the In1 Pt3 (100) surface in I4/mmm (slab thickness = 4.1 Å) was studied in DFT-HSE06, where its calculated band gap equals 0.00 eV. In experiments on bulk In1 Pt3 (Cu3Au type, Pm-3m), the band gap is 0 eV (a metal, no gap).
Cd2 P3 Pb1 Sb1 Sn1 in P1 was studied in DFT-HSE06, where its calculated band gap equals 0.26 eV.